Compound & Space group & Functional & Formation energy [eV atom⁻¹] \\
\hline
BiAu3I6 & P-1 & r2SCAN+rVV10 & -0.20 \\